We ran LAK on r²SCAN geometries on an O atom (bonded to 4 In; 3.84 Å from the defect) at interstitial H (charge +1; as a hydroxyl; nearest metals In at 2.6 Å, Zn at 2.6 Å, In at 2.6 Å, Ga at 2.7 Å and Zn at 2.9 Å) in amorphous InGaZnO₄ quenched at 3 K/ps (remark: such values missed their lab check; a learned potential made the glass; includes a lasting rearrangement of the glass) and found that its quadrupole coupling C_Q of ¹⁷O is 1.31 MHz.
When an O atom (bonded to 2 In and 1 Zn; 2.57 Å from the defect) at an O vacancy (charge +2; the missing O was bonded to 2 In and 1 Zn; nearest metals In at 2.1 Å, Zn at 2.2 Å, In at 2.3 Å, Zn at 2.9 Å and In at 2.9 Å) in amorphous In-Zn oxide (In:Zn = 1:1) is calculated with DFT (r2SCAN) (remark: such values missed their lab check; a learned potential made the glass), the quadrupole coupling C_Q of ¹⁷O is 5.71 MHz and the field-gradient asymmetry η is 0.53.